Compound & Symmetry & Case & Functional & Remark & Result \\
\hline
Ag3ReO4Te & P213 & - & an optimally tuned hybrid with spin-orbit coupling & - & computed band gap E$_g$ 2.48 eV \\
La$_2$Au$_2$In & P4/mbm & - & r2SCAN+rVV10 & - & shear modulus μ 26 GPa; Young's modulus E 69 GPa \\
Tm$_2$ZrNi$_2$ & P$\bar{1}$ & - & r²SCAN & 4f moments left out & net spin moment 0.00 Bohr magnetons per atom \\
MnSn$_2$S$_2$Cl$_2$ & C2/m & - & r2SCAN+rVV10 & - & heat of formation -0.96 eV/atom \\
Ra2Sc5In3O2 & I4/mmm & - & r²SCAN & - & atomic volume 24.7 Å³/atom \\
Ta$_3$Zn & P4/nmm & - & r²SCAN & - & net spin moment 0.00 Bohr magnetons per atom \\
Au$_3$WSbTe$_3$ & R3m & - & r2SCAN+rVV10 & - & atomic volume 29.0 Å³/atom \\
GdAg11AlAs3Se16 & Pm & (10-1) surface & r2SCAN+rVV10 & - & γ$_{surf}$ 0.28 J m-2 \\
Cd$_2$SCl$_2$ & P$\bar{3}$m1 & - & HSE06+D3 & - & net spin moment 0.00 Bohr magnetons per atom \\
RaBaWO$_5$ & C2/m & - & r²SCAN & - & atomic volume 20.2 Å³/atom \\
BiIn$_2$O$_3$F$_3$ (100) surface & Pbcm & - & r2SCAN+rVV10 & - & ionisation energy 6.84 eV \\
YN & P6$_3$/mmc & - & r²SCAN & - & bulk modulus B 137 GPa \\
KLa$_6$Hf$_{10}$Se$_6$S$_{20}$ (001) surface & C2/m & - & r²SCAN & - & workfunction 2.87 eV \\
PbSm2ZrO7 & P2/c & - & r²SCAN & 4f moments left out & net spin moment 0.00 Bohr magnetons per atom \\
SrCaAlTaO$_6$ & Pc & - & r²SCAN & - & shear modulus μ 106 GPa; Young's modulus E 268 GPa \\
Ba$_4$Sb$_2$Te & I$\bar{4}$2d & - & r2SCAN+rVV10 & - & atomic volume 40.7 Å³/atom \\
MgMo$_5$Zn$_4$Al$_{10}$ & I4/m & - & r²SCAN & - & net spin moment 0.00 Bohr magnetons per atom \\
Sr2GeVO6 & I4/mmm & (301) surface & r²SCAN & - & γ$_{surf}$ 0.99 J m-2 \\
Fe$_9$Ni$_{16}$Hg$_4$Bi & P4/mmm & - & r²SCAN & - & heat of formation 0.16 eV/atom \\
ThGeO & I4$_1$/amd & - & r²SCAN & - & computed band gap E$_g$ 0.00 eV \\
CaPt$_3$P & P4/nmm & - & GGA-PBEsol & - & theoretical density 12.62 g/cm³; formation energy with respect to competing phases -45 meV atom⁻¹; Fermi-level density of states 0.46 per eV per atom \\
MgPd$_2$Te$_6$ & R$\bar{3}$ & - & r2SCAN+rVV10 & - & layer exfoliation energy 32.7 meV/Å^2; exfoliation energy without dispersion correction 17.1 meV/Å^2 \\
Y4Pt9Al24 & C2/m & - & r²SCAN & - & theoretical density 7.33 g/cm³; formation energy with respect to competing phases -102 meV atom⁻¹; E$_{coh}$ 5.15 eV/atom; Fermi-level density of states 0.19 per eV per atom \\
CaMgCd2S4 & Pc & (032) surface & r2SCAN+rVV10 & - & γ$_{surf}$ 0.61 J m-2 \\